Calculated properties

- Au₄GaSb (P1̄, No. 2): r²SCAN N(EF) with SOC 0.35 per eV per atom
- Ba₆AuIn (R3̄, No. 148): r²SCAN N(EF) with SOC 0.92 per eV per atom
- FeNiIrZn (I4̄m2, No. 119): r²SCAN N(EF) with SOC 0.38 per eV per atom, atomization energy per atom with SOC 4.47 eV per atom
- Zr₄C₂SbSe (P6̄m2, No. 187): r²SCAN N(EF) with SOC 0.37 per eV per atom